Calculated properties

BSi₃Tb₅ (space group P6₃/mcm) / DFT-r2SCAN / states at the Fermi level: 0.76 per eV per atom
SrGa2I8 (space group C2/m) / r²SCAN+rVV10 / electrons per atom (filled shells, Ga 4s): 1.1 / band centre from the valence band top (filled shells, Ga 4s): -6.67 eV / electrons per atom (filled shells, Ga 4p): 1.8 / electrons per atom (filled shells, I 5p): 5.3 / band centre from the valence band top (filled shells, I 5p): -1.22 eV
CaMnGe₂ (calcium manganese germanide) (space group P2₁/m) / DFT-r2SCAN / field gradient Vzz (Ca): -1.02 ×10²¹ V/m² / field gradient's asymmetry (Ca): 0.56 / quadrupole coupling size (Ca): 1.01 MHz / highest NQR line (Ca): 0.209 MHz / field gradient Vzz (Mn): -4.01 ×10²¹ V/m² / field gradient's asymmetry (Mn): 0.77
GePb₂SrTe₄ (space group P2/m) / r²SCAN+rVV10 / energy above hull: 73 meV/atom / cohesive energy: 3.48 eV/atom / density: 6.80 g/cm³ / formation energy with spin-orbit coupling: -0.649 eV/atom